First-principles data

Ag1 Au1 Ba1 [C2/m, monoclinic], -2.25% uniaxial strain along [100] by r²SCAN -> longest distance from Au to its first shell of neighbours 2.857 Å, mean transverse strain 0.526 %